Computed values

Q: What does LDA give for Ag₂Au (P3̄m1, No. 164)?
A: The ΔEf is -0.03 eV/atom.

Q: What does MACE-MPA-0 (machine-learned potential) give for ScZrFeGe2 (C2/m)?
A: The minimum optical phonon frequency ω_min at the Γ point (imaginary modes negative) is 87.21 cm⁻¹.

Task: estimate the PBEsol result for MoAu₅ (P2/m, No. 10) (+1.6% biaxial strain in the (001) plane).
Answer: distance from molybdenum to the furthest atom in its first coordination sphere 2.985 angstrom and (001) out-of-plane strain -2.580 %

Task: estimate the PBEsol result for Pb3SnSe4 (Cmmm).
Answer: volume per atom 27.9 A^3/atom